Computed values

## O-vacancy defect near the interface of an amorphous HfO$_2$ film on amorphous SiO$_2$, distance to interface 1 = 2.7 Å, in a-HfO$_2$, Hf coordination number 3
TASK results
remark: one site in one model; shallow levels aren't counted; includes a wider rearrangement of the stack; a lower structure may be missing
stable charge with the Fermi level at the VBM of amorphous HfO2: 2 e
stable charge with the Fermi level at the CBM of amorphous HfO2: 0.00 e

## an O vacancy near the interface of amorphous HfO2 on amorphous Al2O3, 0.1 Å into the amorphous Al2O3 from interface 1
TASK results
remark: one site in one model; shallow levels aren't counted; probably a metastable form; a lower structure may be missing
stable charge with the Fermi level at the VBM of amorphous HfO2: 2 e